DFT results

Compound; System; Method; Remark; BE(Mg 2p3/2) relative to the Fermi edge with single-line experimental calibration [eV]
TaN(100) (cubic, clean, distorted); Mg atom (bonded to 7 C, and to N of the surface) of intact adsorbed MgCp2, 0.65 nm⁻² coverage; RPBE ΔSCF on r2SCAN+rVV10 geometries; "its lab check passed, but had no case like this; the thin slab distorts; the surface is metastable, as it has a lower form; partly dissociated, with a bond stretched by over 18%; the slab is probably too thin, so it may be 0.4 eV off; its calibration, in a metal, may not carry over"; 51.40